Simulation summary

crystal	symmetry	experiment	theory	result
ZrO2	I4/m	ZrO2 (baddeleyite, P21/c): density 5.826 g/cm³; ZrO2 (monoclinic, P21/c): cohesive energy 7.63 eV per atom (atomization enthalpy at 298 K, thermochemical cycle)	r2SCAN meta-GGA	mass density 4.20 g/cm3; E_hull (compound itself excluded from the hull) 153 meV atom⁻¹; atomisation energy per atom 7.38 eV per atom
tungsten carbide	Pmma, orthorhombic	WC (P-6m2): density 15.8 g/cm³ (297 K, approximate), cohesive energy 376 kcal/mol	DFT (PBE)	mass density 11.94 g/cm3; atomisation energy per atom 7.40 eV per atom; N(EF) 0.39 per eV per atom